Simulation summary

According to r²SCAN+rVV10, ordered InSb$_{0.75}$As$_{0.25}$ in P$\bar{4}$3m has a specific heat (300 K) of 0.215 J g⁻¹ K⁻¹.
According to r²SCAN + spin-orbit coupling, holes in BaCaMgP2 in Cmc21 (remark: The undoped crystal's own electrons and holes change the coefficient by 10 μV/K or more up to 10¹⁸ per cm³ at 900 K, and the second set's often at heavier doping and lower temperature too. Those values hang on the gap, and on giving electrons and holes the same relaxation time. r2SCAN usually makes a gap too narrow. HSE06 gives these bands a gap of 1.38 eV) has a 600 K Seebeck coefficient when doped to 1e+18 carriers per cubic centimeter of 559 μV/K, a 600 K Seebeck coefficient when doped to 1e+19 carriers per cubic centimeter of 363 μV/K, a 600 K Seebeck coefficient when doped to 1e+20 carriers per cubic centimeter of 185 μV/K and a 600 K Seebeck coefficient when doped to 1e+21 carriers per cubic centimeter of 67 μV/K.
According to r²SCAN+rVV10, defect chalcopyrite In$_2$Se$_4$Zn has a pressure coefficient dω/dp of the highest optical phonon of 6.8 cm-1/GPa, a mode Grüneisen parameter γ of the highest optical phonon of 1.19, a minimum phonon Gruneisen parameter with a low-frequency cutoff of 50 cm-1 of -0.2 and a bulk modulus of elasticity of 38 GPa.
According to r²SCAN+rVV10, C$_{16}$H$_{10}$CdN$_6$S$_2$ in P$\bar{1}$ has a specific heat at constant volume at 298 K of 0.799 J g⁻¹ K⁻¹.
According to DFT-r2SCAN, Al$_2$BeS$_4$ in I$\bar{4}$2m (calculated at 600 K) has an intragrain lattice thermal conductivity along a for a grain size of 100 nm of 7.1 W/m-K, a b-axis lattice thermal conductivity of a single 100 nm grain of 7.1 W/m-K and a c-axis κ$_{ph}$ within one 100 nm crystallite of 7.4 W/m-K.
According to DFT-r2SCAN, MgSe$_4$SnZn in I$\bar{4}$ has a NLO coefficient d$_{powder}$ of 33.9 pm/V, a largest nonlinear optical coefficient d with fundamental and second harmonic polarised in the same direction of 46.3 pm/V and a Miller coefficient of 0.236 pm/V.
At the r²SCAN + spin-orbit coupling level, electron transport in Cd$_2$GeP$_4$ in Pnma (remark: The undoped crystal's own electrons and holes change the coefficient by 10 μV/K or more up to 10¹⁸ per cm³ at 900 K, and the second set's often at heavier doping and lower temperature too. Those values hang on the gap, and on giving electrons and holes the same relaxation time. r2SCAN usually makes a gap too narrow. HSE06 gives these bands a gap of 1.26 eV) shows a 900 K Seebeck coefficient when doped to 1e+18 carriers per cubic centimeter of -439 μV/K, a 900 K Seebeck coefficient when doped to 1e+19 carriers per cubic centimeter of -445 μV/K, a 900 K Seebeck coefficient when doped to 1e+20 carriers per cubic centimeter of -254 μV/K and a 900 K Seebeck coefficient when doped to 1e+21 carriers per cubic centimeter of -88 μV/K.
According to r²SCAN + spin-orbit coupling, electron transport in Cu$_2$HgSSiTe$_3$ in Cm (remark: The undoped crystal's own electrons and holes change the coefficient by 10 μV/K or more up to 10¹⁹ per cm³ at 600 K and up to 10¹⁹ at 900 K, and the second set's often at heavier doping and lower temperature too. Those values hang on the gap, and on giving electrons and holes the same relaxation time. r2SCAN usually makes a gap too narrow. HSE06 gives these bands a gap of 0.70 eV) has a 900 K Seebeck coefficient when doped to 1e+18 carriers per cubic centimeter of -85 μV/K, a 900 K Seebeck coefficient when doped to 1e+19 carriers per cubic centimeter of -151 μV/K and a 900 K Seebeck coefficient when doped to 1e+20 carriers per cubic centimeter of -134 μV/K.
At the DFT-HSE06 level, AsNdPd in P6$_3$/mmc shows a Seebeck coefficient S (undoped, DOS scattering, 300 K) of 112 μV/K, a Seebeck coefficient S (undoped, DOS scattering, 600 K) of 110 μV/K and a Seebeck coefficient S (undoped, DOS scattering, 900 K) of 87 μV/K.
At the r²SCAN+U level, MgMnSiO5 in P-1 (at 300 K) shows a third- to second-order force ratio F$_3$/F$_2$ in percent at classical thermal displacements of 13, a percentage share of four-phonon interactions in the scattering of heat-conducting phonons of 17 and a Wigner coherence term as a percentage of total κ$_L$ of 25.
According to r²SCAN and r²SCAN+rVV10, Ag3In2GaSe6 in C2 has a maximum polar-mode LO frequency ω$_{LO}$ of 252 1/cm.
According to r²SCAN+U and HSE06, CaY3Ti4O12 in P1 (remark: signs depend on the cell's orientation) has an e$_{31}$ of 0.01 C m⁻², an e$_{32}$ of -0.02 C m⁻², an e$_{33}$ of -0.27 C m⁻², an e$_{34}$ of -0.27 C m⁻², an e$_{35}$ of -0.11 C m⁻² and an e$_{36}$ of -0.09 C m⁻².